First-principles data

| compound | space group | system | functional | result |
|---|---|---|---|---|
| orthorhombic TiTaN2 | Pmmn | in the TiMoN2 lattice | DFT (PBEsol) | N(E) within ~0.2 eV of EF 0.352 states/eV per atom |
| monoclinic AgCuAl2S2Te2 | C2 | - | r2SCAN meta-GGA | mean distance d_avg of the 4 nearest atoms from the Al site 2.448 Å |